1. oxygen on Nb(110), after 300 L of O2 at 600 K: the mean of r2SCAN and BEEF-vdW (remark: a bulk oxide is more stable) adsorption energy of the last O atoms -3.55 eV, mean O adsorption energy -4.30 eV
2. Si(110)/SiO<sub>2</sub> interface model A at -1.2% strain with N migrating along CH<sub>2</sub>-Si(IV)-CH<sub>2</sub> around site 30 (CH<sub>2</sub> substituted for both O atoms, Si-O-Si angles 143° and 138°): PET-MAD (a learned potential) energy change in the hop 0.360 eV, migration barrier 3.93 eV
3. In-doped a-Mo<sub>0.33</sub>Si<sub>0.67</sub>/Si contact (sample 2, dopant on Si site 4 in plane 2, with 4 Si neighbors): r2SCAN volume added by the dopant 11.2 Å³, energy left once the dopant is taken out -0.00051 eV, volume change left once the dopant is taken out, in size 2.4 Å³
4. oxidative addition of the H<sub>3</sub>Si–OH bond to P(NH<sub>2</sub>): CCSD(T) (PySCF, jul-cc-pV(D+d)Z) binding energy of the complex -3.07 kJ/mol, insertion barrier 2.61 kJ/mol, reaction energy -126.68 kJ/mol
5. 2-fold supercell of the (20-21) grain boundary in ruthenium containing a monovacancy at the compressed site: PET-MAD (a learned potential) segregation energy per defect 0.23 eV, boundary energy 1.65 J/m², excess volume 0.297 Å
6. Σ9(114) GB in Cu (model 2): PET-MAD (a learned potential, grain ang: 20, relaxed ang: 15) excess volume 0.255 Å
7. Co Σ3(111) with C_Co at the tight GB site (4× cell): PET-OMATPES (a learned potential) segregation energy per defect 1.29 eV, boundary energy 1.09 J/m², excess volume 0.511 Å
8. O* on Ir(111): r2SCAN (VASP, four layers) O adsorption energy at 1/4 ML -1.69 eV, O adsorption energy from 1/4 to 1/2 ML -1.41 eV, O adsorption energy from 1/2 to 1 ML -0.406 eV, change in work function at 1/4 ML 0.21 eV
9. wide sample 6 of the Si/amorphous Ti<sub>0.50</sub>Si<sub>0.50</sub> junction with Si replaced by As at site 14 of the film (coordination shell of 5 Ti and 2 Si): PET-MAD (a learned potential, unrelaxed) segregation energy from the bulk -0.444 eV
10. Ru (11-23) grain boundary with substitutional S at the tight site: LDA (SIESTA, unrelaxed, basis: double-ζ polarised) specific resistance 0.8355 fΩ m²
11. Se-doped a-Ti<sub>0.50</sub>(Si,Ge)0.50/Si<sub>0.5</sub>Ge<sub>0.5</sub> interface (sample 21, dopant on Si site 4 in layer 1, coordination 3 Ti + 1 Ge + 2 Si): PET-MAD (a learned potential, unrelaxed) segregation energy from the bulk -1.59 eV
12. the insertion of BF into H3Si-OH: HSE06 (PySCF) binding energy of the complex 2.38 kJ/mol, insertion barrier 16.69 kJ/mol, reaction energy -264.21 kJ/mol
13. Mo Σ9(114) GB + O_i (site 1) + C_i (site 2) + C_Mo (tight site): PET-MAD (a learned potential) segregation energy per defect -1.81 eV, boundary energy -2.27 J/m², excess volume 0.995 Å
14. F<sub>2</sub>(HO)Si–OCH<sub>3</sub> + HF: ωB97M-V (Psi4, def2-TZVPD, basis: jun-cc-pV(Q+d)Z) barrier 0.508 eV, reaction energy -0.279 eV
15. a Σ3(112) grain boundary in Cu with S in hole 1, in a 3-fold cell: PET-MAD (a learned potential) segregation energy per defect 0.00773 eV, boundary energy 0.655 J/m², excess volume 0.552 Å
16. Σ13(510) CSL boundary in W decorated interstitially with B in void 1 and C in void 2: PET-MAD (a learned potential) segregation energy per defect -3.18 eV, boundary energy -1.75 J/m², excess volume 0.538 Å